First-principles data

Ru2PtAgAl (I4mm), +4.5% uniaxial strain along [110] by PBEsol => mean density of states in a window of roughly ±0.2 eV centred on EF 1.077 states/eV per atom, uniaxial stress (+ tensile, − compressive) 7.897 GPa
TiNb₂TaC₄ (P2/m) by r2SCAN => mean density of states in a window of roughly ±0.2 eV centred on EF 0.332 states/eV per atom
MoReS₂Te₂ (P6̄m2) by LDA => mean density of states in a window of roughly ±0.2 eV centred on EF 0.356 states/eV per atom
LaB₆ (Pm3̄m), +3% biaxial strain in the (001) plane by PBEsol => mean density of states in a window of roughly ±0.2 eV centred on EF 0.138 states/eV per atom, strain energy Es 26.68 meV/atom, average in-plane normal stress (+ tensile, − compressive) 13.41 GPa
ordered Pd₂Ge₀.₅Si₀.₅ (P6̄m2), at 6 GPa by PBE => mean density of states in a window of roughly ±0.2 eV centred on EF 0.485 states/eV per atom
B2 MgSc (Pm-3m), +2% uniaxial strain along [110], other dimensions held by LDA => mean density of states in a window of roughly ±0.2 eV centred on EF 1.280 states/eV per atom, mean Fermi velocity ⟨vF⟩ 2.863 10⁵ m/s, strain energy Es 2.951 meV/atom, uniaxial stress (+ tensile, − compressive) 2.208 GPa
TiTa₂NbN₄ (R3m), at 4 GPa by LDA => mean density of states in a window of roughly ±0.2 eV centred on EF 0.429 states/eV per atom
W6PtCo (Pm-3) by revPBE => mean density of states in a window of roughly ±0.2 eV centred on EF 1.031 states/eV per atom, degree of spin polarisation around EF -14.49 %, max. atomic spin moment ms 1.069 μB
NbMoCo6 (P-6m2), -2.25% uniaxial strain along [0001] by PBEsol => mean density of states in a window of roughly ±0.2 eV centred on EF 1.010 states/eV per atom, degree of spin polarisation around EF 4.35 %, max. atomic spin moment ms 0.087 μB
AgCuAl (P3m1), +4.5% shear strain between [1-100] and [11-20] by PBEsol (remark: doubtful: the k-mesh, or the interpolation on it, may be too coarse) => mean density of states in a window of roughly ±0.2 eV centred on EF 0.293 states/eV per atom
Au (Fm3̄m), at 2.5 GPa by PBEsol => mean density of states in a window of roughly ±0.2 eV centred on EF 0.282 states/eV per atom, mean Fermi velocity ⟨vF⟩ 13.42 10⁵ m/s, m.p. 1218 K; vs measured: Au (cubic, Fm-3m) at ambient pressure: melting point 1064.4 °C
MnFePtPd₅ (Pmmm), on the lattice of MnFePtNi5 by LDA => mean density of states in a window of roughly ±0.2 eV centred on EF 0.733 states/eV per atom, degree of spin polarisation around EF 0.19 %, max. atomic spin moment ms 3.359 μB
Bi₂MnFeO₆ (P4/mmm) by PBE => mean density of states in a window of roughly ±0.2 eV centred on EF 0.375 states/eV per atom, degree of spin polarisation around EF -42.31 %, max. atomic spin moment ms 3.248 μB
CuHg₃ (I4/mmm) by PBEsol => mean density of states in a window of roughly ±0.2 eV centred on EF 0.320 states/eV per atom, mean Fermi velocity ⟨vF⟩ 10.24 10⁵ m/s, total energy with respect to the Pm3̄m structure -2.06 meV/atom
TiTaVSi6 (P2), +2% uniaxial strain along [010] by revTPSS => mean density of states in a window of roughly ±0.2 eV centred on EF 0.311 states/eV per atom
RuCoPtRh (P4mm) by r2SCAN+rVV10 => mean density of states in a window of roughly ±0.2 eV centred on EF 0.967 states/eV per atom, mean Fermi velocity ⟨vF⟩ 3.958 10⁵ m/s, degree of spin polarisation around EF -25.31 %, max. atomic spin moment ms 1.901 μB